Computed values

Task: estimate the PBE+D3(BJ) result for a 2D slab of Bi2InSbTe3Se3 (space group Cm) (2 monolayers).
Answer: cleavage energy E_cl 0.42 J/m²

Q: What does optB88-vdW give for a 2D slab of antimonselite (diantimony triselenide) (1-layer slab)?
A: The cleavage energy E_cl is 0.47 J/m².

Task: estimate the rev-vdW-DF2 result for a sheet of InB2N3 (space group R-3c) (1 layer).
Answer: cleavage energy E_cl 0.42 J/m²

Task: estimate the LDA result for a 2D slab of Cd2AsI (space group P3m1) (2 monolayers).
Answer: cleavage energy E_cl 0.20 J/m²

Q: What does PBE+D3(BJ) give for a 2D slab of Mo2TeS3 (space group Cm) (1-layer slab)?
A: The cleavage energy E_cl is 0.57 J/m².

Task: estimate the PBEsol+D3(BJ) result for a sheet of As2Sb2SeTe5 (space group Pm) (2 layers).
Answer: cleavage energy E_cl 0.84 J/m²

Q: What does PBE+D3(BJ) give for a 2D slab of Pt3SSe2Te3 (space group P3m1) (1-layer slab)?
A: The cleavage energy E_cl is 0.86 J/m².

Q: What does PBE+D3(BJ) give for a 2D slab of HfPtSe2Te2 (space group Pm) (1-layer slab)?
A: The cleavage energy E_cl is 0.52 J/m².

Q: What does LDA give for a 2D slab of rhombohedral dibismuth triselenide (space group R-3m) (2 monolayers)?
A: The cleavage energy E_cl is 0.29 J/m².

Task: estimate the rev-vdW-DF2 result for a sheet of brucite MgH2O2 (space group P-3m1) (1 layer).
Answer: cleavage energy E_cl 0.47 J/m²

Task: estimate the PBE+D3(BJ) result for a sheet of Ga3TeSe2 (space group Cm) (1 layer).
Answer: cleavage energy E_cl 0.30 J/m²

Q: What does PBE+D3(BJ) give for a 2D slab of ε-indium(II) selenide (2 monolayers)?
A: The cleavage energy E_cl is 0.31 J/m².

Q: What does PBE+D3(BJ) give for a 2D slab of NbWO4 (space group Cm) (2 monolayers)?
A: The cleavage energy E_cl is 0.50 J/m².

Q: What does LDA give for a 2D slab of WMoSTe3 (space group C2/m) (2 monolayers)?
A: The cleavage energy E_cl is 0.22 J/m².

Task: estimate the PBE+D3(BJ) result for a 2D slab of PbSnBr6 (space group R3) (2 monolayers).
Answer: cleavage energy E_cl 0.19 J/m²

Q: What does PBE+D3(BJ) give for a 2D slab of Janus SnSSe (3 monolayers)?
A: The cleavage energy E_cl is 0.37 J/m².